With r2SCAN+rVV10, we obtain for Y₂Se₃ (yttrium(III) selenide) (C2/m, monoclinic) a B/G of 1.51, a speed of longitudinal sound waves of 4.25 km/s, a sound velocity vT (shear mode) of 2.52 km/s, a Debye velocity of 2.79 km/s, a T_Debye of 272 K and a κph,min of 0.55 W m-1 K-1.